1. CrMoFe [Cmmm]: PBEsol mean distance from Mo to its 8 nearest neighbours 2.539 Å
2. Fe6CrMo2Mn3 [Immm]: PBEsol mean distance from Mo to its 8 nearest neighbours 2.491 Å
3. WMo5TaNb2 [Cm]: r2SCAN mean distance from Mo to its 8 nearest neighbours 2.763 Å
4. Mo3WTe8 [Pm]: r2SCAN+D3(BJ) mean distance from Mo to its 8 nearest neighbours 2.784 Å, mean distance from W to its 8 nearest neighbours 2.782 Å
5. Mo8Nb2Ta [C2/m]: r2SCAN mean distance from Mo to its 8 nearest neighbours 2.755 Å
6. V6Cr2Mo3In [Immm]: r2SCAN mean distance from Mo to its 8 nearest neighbours 2.635 Å
7. W2MoNb2Ta [C2/m]: r2SCAN mean distance from Mo to its 8 nearest neighbours 2.784 Å, mean distance from W to its 8 nearest neighbours 2.796 Å
8. Mn8WMoV6 [Fmmm]: r2SCAN mean distance from Mo to its 8 nearest neighbours 2.521 Å
9. Fe2Mo3Cr [Amm2]: PBEsol mean distance from Mo to its 8 nearest neighbours 2.599 Å